{"compound": "CrB-type AlHf(130) slab", "space_group": "Cmcm, #63", "method": "DFT-PBEsol", "electron work function [eV]": 4.22}
{"compound": "Ir3Fe5(112) slab", "space_group": "Cmmm, #65", "method": "DFT-r2SCAN", "electron work function [eV]": 4.52}
{"compound": "Hf2N", "space_group": "Pnnm", "system": "(101) surface", "method": "DFT-r2SCAN", "electron work function [eV]": 3.17}
{"compound": "Ni(111) slab", "space_group": "Fm-3m, #225", "system": "treated as non-magnetic", "method": "r2SCAN+rVV10", "electron work function [eV]": 5.32, "lab value": "work function = 5.35 eV (fcc, single crystal, (111) face, photoemission)"}